Computed values

BaSF (Cmce); r2SCAN, with faces that a learned potential relaxed and DFT didn't; 5 nm particle formation energy from slabs optimized with a machine learning potential rather than DFT -2.811 eV per atom
La10Ru7Rh3Si10 (P-4m2); r2SCAN, with faces that a learned potential relaxed and DFT didn't; 5 nm particle formation energy from slabs optimized with a machine learning potential rather than DFT -0.677 eV per atom
YTeCl (Pnma); r2SCAN+rVV10, with faces that a learned potential relaxed and DFT didn't; 5 nm particle formation energy from slabs optimized with a machine learning potential rather than DFT -1.944 eV per atom
BeF4K2 (Pnma); PBEsol, with faces that a learned potential relaxed and DFT didn't; 5 nm particle formation energy from slabs optimized with a machine learning potential rather than DFT -3.033 eV per atom
MoOsC (Pnnm), face: (1 0 0); r2SCAN, with faces that a learned potential relaxed and DFT didn't; 5 nm particle formation energy from slabs optimized with a machine learning potential rather than DFT 0.368 eV per atom
As34MgSi30 (C2/m); r2SCAN+rVV10, with faces that a learned potential relaxed and DFT didn't; 5 nm particle formation energy from slabs optimized with a machine learning potential rather than DFT 0.014 eV per atom
Ga12La5 (R-3m), face: (0 0 1); r2SCAN+rVV10, with faces that a learned potential relaxed and DFT didn't; 5 nm particle formation energy from slabs optimized with a machine learning potential rather than DFT -0.489 eV per atom
Ta3InC2S2 (R-3m); r2SCAN, with faces that a learned potential relaxed and DFT didn't; 5 nm particle formation energy from slabs optimized with a machine learning potential rather than DFT -0.670 eV per atom